DFT results

With DFT-PBEsol, we obtain for a (110)-oriented tetragonal CoNi₂Zn surface [P4/mmm, no. 123] (thickness t = 7.1 Å) a specific surface energy of 2.27 J m-2.

With PBEsol+DMFT, we obtain for a neutral Li interstitial in Li2NiCuO4 [P2/m] (32-atom cell) a largest screened d-shell local moment in the paramagnetic phase of 0.353 μB and a largest unscreened (instantaneous) d-shell local moment of 1.239 μB.